First-principles data

SrGeSe₂ [P2₁/c] by HSE -> computed least direct gap 2.04 eV, computed band gap with spin-orbit coupling 2.00 eV, density 4.55 g/cm³, energy above competing phases 38 meV/atom
Zr₄CN₃ [Cmmm] by r²SCAN -> mean surface energy of the equilibrium shape 1.63 J/m², flatness of the equilibrium shape 1.007, elongation of the equilibrium shape 1, sphericity of the equilibrium shape 0.81, formation energy of a 5 nm particle -1.556 eV per atom
Pd₈ZnSb₂ [R3̄c], slab: large by RPBE (remark: −1.11 eV and −1.35 eV on other faces) -> adsorption energy of S by RPBE -1.333 eV
PbCu₃₂Hg₁₅O₆₄ [I4̄] by r²SCAN+U (remark: the magnetic order is undecided) -> net magnetic moment 0.01 μB/atom
cubic perovskite SrFeO3 [Pm-3m] by r²SCAN+rVV10 -> formation energy -2.35 eV/atom
Ce₃Th₄O₁₄ [C2/m] by HSE -> volume 13.9 Å³/atom
HgZn₃S₄ [Pmn2₁] by G0W0 from r²SCAN (with r²SCAN's spin-orbit coupling added) -> computed least direct gap by G0W0 with spin-orbit coupling 2.65 eV, computed excess of the least direct gap over the band gap by G0W0 with spin-orbit coupling 0.00 eV
tetragonal BiOBr, (001)-oriented surface by r²SCAN -> surface energy 0.04 J/m2
La₂Cd₂Zn₁₅ [R3̄m] by r²SCAN -> volume 17.0 Å³/atom
ZnIn₂SnO₆ [R3] by r²SCAN+rVV10 -> computed least direct gap 1.94 eV
Cd₇P₁₀ [Fdd2] by HSE -> computed band gap 1.81 eV
chalcopyrite TlCuSe₂ by r²SCAN -> bulk modulus 54 GPa
K₃SnO₃(NH₂) [P1̄] by r²SCAN -> formation energy -1.22 eV/atom
LaNi2Al5 [Immm], (100) surface, no spin by r²SCAN -> work function 4.35 eV
zinc-blende GaAs [F-43m] by r²SCANh -> net magnetic moment 0.00 μB/atom
Gd3AlO6 [Cmc21] by r²SCAN (remark: the magnetic order is undecided) -> net magnetic moment 0.00 μB/atom